formula  symmetry  system  theory  remark  result
freestanding Al₂O₃ thin film with (010) surfaces and 10 cation layers derived from the bulk θ structure (C2/m)  -  Miller indices referred to a 11.8 × 2.9 × 5.6 Å cell, 3 H₂O adsorbed per 64 Å² surface cell on each side  PBEsol on r2SCAN+rVV10 geometries  the same calculation in r2SCAN+rVV10 missed its lab check  surface energy (mean of both faces, relative to the crystal and free H2O at 0 K) 0.44 J/m²; energy change from the bare film (per H2O taken up, negative if favorable) -1.768 eV
tetragonal (P42/nmc) phase of Hf₀.₂₅Zr₀.₇₅O₂ doped with Ba on 3.12% of cation sites, with 1.56% of the O sites vacant for charge compensation  -  σ = 0, single SQS configuration, Zr₂₄Hf₇BaO₆₃  GGA-PBEsol  the same calculation in r2SCAN+rVV10 missed its lab check  energy relative to the polar Pca21 phase 26.2 meV per formula unit
a-In–Ga–Zn–O with cation ratio In:Ga:Zn = 4:2:3  -  O atom (bonded to 2 In, 1 Ga and 1 Zn; 3.98 Å from the defect) at an O vacancy (charge 0; the missing O was bonded to 2 In and 1 Zn; nearest metals In at 1.8 Å, Zn at 2.0 Å, In at 2.1 Å, In at 3.5 Å and Ga at 3.5 Å)  HSE06 on r2SCAN geometries  such values missed their lab check; a learned potential made the glass; the sign means little, as η is near 1  quadrupole coupling C_Q of ¹⁷O -1.96 MHz
WO adsorbed on the silicon-terminated (112) face of tetragonal WSi₂ already covered with 12.1 oxygen atoms per square nanometer  -  surface cell area 1.24 nm²  r2SCAN+rVV10//rev-vdW-DF2  the same calculation in rev-vdW-DF2 missed its lab check on clean surfaces; the surface itself rearranges; the layer rearranges into a higher form than its reference, and a lower one may exist; may include a further rebuilding of the surface  formation energy (against W(s), H2O(g) and H2(g)) 1.48 eV; change in adsorption energy from the clean surface (positive if weaker) 1.85 eV
perovskite-phase SrTiO₃ with Ca occupying 6 of the Sr sites and Hf occupying 6 of the Ti sites in 8 formula units  -  single quasirandom supercell, lattice fixed at its zero-stress parameters, P1 symmetry, a ≤ b ≤ c in pseudocubic notation, single-domain state at 0 K  GGA-PBEsol  not checked against measurements; the perovskite cell's tilts and polarity may come from its cation order; the cell is polar, so this may be a frozen ferroelectric's response; omits the quantum motion that keeps real SrTiO3 non-polar  permittivity between fields of ±1 MV/cm (along a) 55.6; polarization induced by 1 MV/cm (along a, in the stiffer sense) 4.61 μC/cm²; energy density stored at 1 MV/cm (along a, in the stiffer sense) 2.25 J/cm³; polarization induced by 1 MV/cm (along a, in the softer sense) 5.05 μC/cm²; energy density stored at 1 MV/cm (along a, in the softer sense) 2.53 J/cm³
single Mg atom adsorbed on Al(111)  -  -  r2SCAN+rVV10  -  distance to the nearest Al atom (at its lowest site) 2.85 Å; height above the clean surface's outermost atom (at its lowest site) 2.28 Å; magnitude of its Hirshfeld spin moment (at its lowest site) 0.00 μB; energy in the hcp hollow less that in the fcc hollow -0.021 eV
Ru₂Al₃  I4/mmm, No. 139  Mo solute, element-rich limits at μi = μi(pure element) or where a vacancy formation energy reaches zero, other compounds neglected  optB86b-vdW on r2SCAN geometries  the same calculation in r2SCAN missed its lab check; this route is in doubt  equilibrium activation energy of diffusion by Ru vacancies, from its most stable site (Ru-rich) 7.02 eV; equilibrium activation energy of diffusion by Ru vacancies, from its most stable site (Al-rich) 3.51 eV
interfacial N dangling bond backed by three Ga, with H added, in Si₃N₄/GaN(11̄00)  -  at a depth of 0.8 Å in the GaN from interface 1  r²SCAN  one site in one model; the carrier is trapped on other atoms nearby; a lower structure may be missing; not checked against measurements  binding energy (positive if bound) relative to interstitial H 5.3 Å into the GaN (Fermi level at the VBM of GaN) 2.18 eV; binding energy (positive if bound) relative to interstitial H 5.3 Å into the GaN (Fermi level at mid-gap of GaN) 3.37 eV
hydroxylated α-cristobalite SiO₂(101) (single silanols, 4.9 OH/nm²)  -  surface O atom (bonded to Si, and to Mn of the adsorbate; accepting an H bond from O; 0.4 Å below the adsorbate-free surface's top heavy atom) beside the adsorbed product of the step O-H* + Mn(EtCp)2 → O-Mn(EtCp)* + EtCpH, coverage 0.61 × 10¹⁴ cm⁻²  PBEsol ΔSCF on r2SCAN+rVV10 geometries  its lab check passed, but had no case like this; the product may have lower forms  core-level O 1s binding energy (from the vacuum level of the adsorbate-free surface, calibrated to one measured line) 536.29 eV; core-level O 1s binding-energy shift (relative to the substrate's own line) -1.66 eV
the reaction Ru(acac)2(CO)* → Ru(acac)(CO)* + acac* on Ru(10-15)  -  acac: acetylacetonate  RPBE//rev-vdW-DF2  the barrier may be too low, as DFT didn't follow the whole path  activation barrier from the adsorbed reactant 0.20 eV
anatase TiO₂ (I41/amd) with Ge/(Ge+Ti) = 3.12% (9.1×10²⁰ cm⁻³)  -  periodically repeated neutral dopants, lattice constants fixed at the undoped r2SCAN values, no SOC  LAK on r2SCAN geometries  not checked against measurements  shift of the valence band edge on doping (aligned at the host's cores) 0.005 eV; spectral weight kept by the valence band edge 99 %; share of the valence band edge on Ge 0.0 %; shift of the conduction band edge on doping (aligned at the host's cores) 0.040 eV; spectral weight kept by the conduction band edge 94 %; share of the conduction band edge on Ge 0.0 %
TaSi2  P6222  free-standing 1.13 nm thick (10-11) film, 29 atomic layers, both faces Si-terminated and cut 0.67 Å above the next Si layer  r²SCAN  -  relaxed interlayer spacing (layers 1 and 2 from the top) 0.034 Å; relaxed interlayer spacing (layers 2 and 3 from the top) 0.622 Å; relaxed interlayer spacing (layers 3 and 4 from the top) 0.395 Å
gallium nitride  -  Na interstitial defect, +1 charge state, 1 × 10²⁰ defects per cm³, at 300 K within the relaxation time approximation, excluding scattering by free carriers  HSE06 (partly with r2SCAN force constants) + T-matrix and Boltzmann transport  the same calculation in r2SCAN missed its lab check on dopants that give free carriers; the defect's scattering is probably a little low  phonon frequency (below which 50% of the heat is carried) 2.2 THz; phonon mean free path (below which 50% of the heat is carried) 1100 nm
amorphous oxide of In and Ga in the atomic ratio 1:5  -  Ga atom (bonded to 4 O; 2.33 Å from the defect) at interstitial H (charge -1; as a hydroxyl; nearest metals Ga at 2.2 Å, Ga at 2.3 Å, Ga at 2.3 Å, Ga at 2.6 Å and Ga at 2.7 Å)  r²SCAN  such values missed their lab check; a learned potential made the glass; metals trap two of the electrons, and in HSE06 such forms are almost never as stable as charge +1; includes a lasting rearrangement of the glass  quadrupole coupling C_Q of ⁷¹Ga -16.9 MHz; field-gradient asymmetry η 0.81
indium phosphide  -  N–Cd complex (N_P–Cd_In), charge -1, atom: In with 1 N at 2.21 Å and 3 P at 2.59 to 2.60 Å, 2.2 Å from the defect  HSE06 ΔSCF on r2SCAN geometries  such values missed their lab check, which had only other elements; one k-point can split like atoms by about 0.3 eV  core-level In 3d binding-energy shift (relative to the perfect crystal) -0.18 eV
HfO2  Pca21  Mg on Hf's site next to N on O's site, charge +2, at a 3-fold site of O, C1 symmetry, atom: the defect's N, with 2 O, 1 Mg and 1 Hf as neighbours  r²SCAN  -  single-atom (Einstein) wavenumber (stiffest axis, with all other atoms held) 916 cm-1; single-atom (Einstein) wavenumber (middle axis, with all other atoms held) 733 cm-1; single-atom (Einstein) wavenumber (softest axis, with all other atoms held) 376 cm-1
the reaction CH3CH2I* → C2H5* + I* on Rh(111) precovered with 3.0 PF3 per nm²  -  1.01 nm² cell  harmonic transition-state theory on RPBE//rev-vdW-DF2  any barrier to entering the layer is left out  log10 of the reaction probability per collision from the gas (300 °C, if the layer doesn't block it) -9.8
bare Ta(110)  -  ordered monolayer of the phosphonic acid C4H11O3P (R-PO(OH)2 → RPO3* + H2, R = butyl), 3.72 molecules per nm², 2 per cell  rev-vdW-DF2  this kind of calculation missed its lab check  monolayer thickness (from the uncoated surface's top atom to the molecules', not counting H) 6.2 Å
initially bare Nb(110), after adsorbing 9.8 I per nm²  -  removal of one surface atom as NbI(g), 0.92 nm² cell  rev-vdW-DF2//r2SCAN+rVV10  not checked against measurements; a rebuilt layer, which a real surface needn't reach; an upper bound  removal energy (at the easiest site found, with any ligands taken from the surface) 6.09 eV
germanium  -  C–C complex (C_Ge–C_Ge), spin state with total moment 0 μB for defect charge -2 and 1 μB for defect charge -3, metastable form of the defect at charge -2  r²SCAN  a lower electronic state was found; the pair isn't bound at some charges; such barriers missed their lab check, and real ones can be far lower  classical capture barrier from the configuration-coordinate curves (electron capture at charge -2) 0.02 eV; Marcus capture barrier (electron capture at charge -2) 0.02 eV
Pca2_1 Hf₀.₅Zr₀.₅O₂ (010) slab in vacuum (6 cation layers)  -  polar axis c, Hf and Zr in alternate planes, 2×1 cell, bare, doped with 1 Ge for Hf per 53 Å² cell, dopants in the outermost cation layer  r2SCAN+rVV10  not checked against measurements  mean effective coordination number of Ge 3.9; mean bond length of Ge 1.786 Å; mean Bader charge of Ge 2.43 e; mean change in the bond vectors far from the dopants 0.01 Å
cyclopentadienyl (Cp) adlayer on Si/Ti-terminated Ti₅Si₃(0001)  -  surface cell area 1.44 nm²  r2SCAN+rVV10//rev-vdW-DF2  not checked against measurements; run without spin, with rev-vdW-DF2's change with spin added; the program warned about an electronic state  mean formation energy per adsorbate (0.7 per nm², against CH4(g) and H2(g)) 4.43 eV; mean formation energy per adsorbate (1.4 per nm², against CH4(g) and H2(g)) 4.46 eV
corner-site Si(OH)-Si bond of a Si10 cluster model of H-terminated Si(111), oxidized in water by ClO⁻  -  etchant conc. 1 M, single-step oxidation, 3 added explicit H₂O  PBE0-D3(BJ)/SMD//B3LYP-D4  this method missed its lab check; the change with temperature is unreliable; only the oxidant's O transfer was searched, and its Cl transfer may be much faster  log10 of the Eyring rate per bond in s⁻¹ (80 °C, 1 mol/L of etchant) 4.8
monoclinic zirconium dioxide  P2₁/c, No. 14  N–F complex (N_O–F_O), charge +1, spin 1/2, on the O site with 3 Zr at a mean 2.09 Å and the O site with 3 Zr at a mean 2.09 Å, about C1 symmetry, nucleus: F with 3 Zr at 2.17 to 2.35 Å, part of the defect, 2.6 Å from the atom with the most spin  PBEsol on HSE06 geometries  this charge is never the stable one  net spin on the atom (in its Voronoi cell) 0.000 electrons
a-In–Ga–Zn–O with cation ratio In:Ga:Zn = 1:3:6  -  O atom (bonded to 3 Ga; to 3 Ga and 1 Zn without the defect; 2.27 Å from the defect) at an O vacancy (charge +2; the missing O was bonded to 1 Ga and 3 Zn; nearest metals Zn at 2.2 Å, Ga at 2.3 Å, Zn at 2.5 Å, Zn at 2.6 Å and Ga at 3.1 Å)  LAK on r2SCAN geometries  such values missed their lab check; a learned potential made the glass; includes a lasting rearrangement of the glass  quadrupole coupling C_Q of ¹⁷O 5.20 MHz
silicon nitride Si-N scission by HF₂⁻ with NH₄⁺ (aqueous, cluster model SiH(OH)₂-NHSiH₃)  -  3 additional explicit water molecules, 1 M preassociated etchant, associative pathway  ωB97M-V/C-PCM//B3LYP-D4  this method missed its lab check; the change with temperature is unreliable; ωB97M-V's Si-N barriers are far below those from measured etch rates  log10 of the Eyring rate per bond in s⁻¹ (80 °C, 1 mol/L of preassociated etchant) 2.6
4H-SiC  P63mc  F on C's site next to vanadium (V, which isn't a vacancy) on Si's site, 4H polytype, charge +1, spin 3/2, on the hexagonal site of C and the quasi-cubic site of Si, about C1 symmetry, nucleus: V with 3 C at 2.00 to 2.04 Å and 1 F at 2.05 Å, part of the defect and with the most spin  DD-PBE0 on HSE06 geometries  transition-metal guests' couplings missed their lab check; this charge is never the stable one; a state with opposed spins is lower; the ground state is unsure; the orbital term is left out, and may be large  isotropic ⁵¹V hyperfine coupling a -38.9 MHz; axial ⁵¹V hyperfine coupling b (A∥ = a + 2b) 14.4 MHz
nickel disilicide  Fm3̄m, No. 225  Sn substitutional on Ni, element-rich limits at μi = μi(pure element) or where a vacancy formation energy reaches zero, other compounds neglected  PBEsol on r2SCAN geometries  not checked against measurements  solution energy (Ni-rich, Sn from bulk Sn) 5.32 eV; solution energy (Si-rich, Sn from bulk Sn) 3.96 eV
amorphous oxide of In and Zn in the atomic ratio 1:2  -  O atom (bonded to 3 In and 1 Zn at 1.99 to 2.40 Å), quenched structure 5, no defects  HSE06 on r2SCAN geometries  such values missed their lab check; a learned potential made the glass  quadrupole coupling C_Q of ¹⁷O -2.03 MHz
dissociation of adsorbed SiH₃CH₃ into adsorbed SiH₂CH₃ and H on Co/Si-terminated CoSi(100) with 8.5 preadsorbed Cl atoms per nm²  -  surface cell area 1.17 nm²  RPBE//rev-vdW-DF2  the surface itself rearranges; it binds differently on the clean surface  energy of the transition state less that on the clean surface, both relative to the gas 2.32 eV
amorphous oxide of In and Ga in the atomic ratio 1:1  -  Ga atom (with a share of the trapped electrons; neighbours O at 1.87, 1.89 and 1.89 Å; nearest metal Ga at 2.40 Å; 3.89 Å from the defect) at interstitial H (charge -1; as a hydroxyl; nearest metals Ga at 2.6 Å, In at 2.6 Å, In at 2.6 Å, Ga at 3.1 Å and In at 3.2 Å)  HSE06 ΔSCF on r2SCAN geometries  not checked against measurements; a learned potential made the glass; it may ionize in a larger cell; metals trap two of the electrons, and in HSE06 such forms are almost never as stable as charge +1; includes a lasting rearrangement of the glass; without the cell's charged background, about 0.2 eV higher per unit of positive charge  core-level Ga 2p binding-energy shift (relative to its element's mean in the defect-free film) -1.05 eV
Cl:Si₀.₅Ge₀.₅(100)-(2×1) with both atoms of every dimer singly Cl-terminated  -  O atom (in C4H10AlO; bonded to C and Al) of reacted AlMe2(OiPr) (split into C4H10AlClO (with Cl from the slab, with no bond to the surface) and CH3 (on Ge)), coverage 0.82 × 10¹⁴ cm⁻²  r2SCAN+rVV10  one random arrangement of the alloy; other products may be lower  bond length O-C 1.42 Å; bond length O-Al 1.68 Å; height above the adsorbate-free surface's top heavy atom 2.8 Å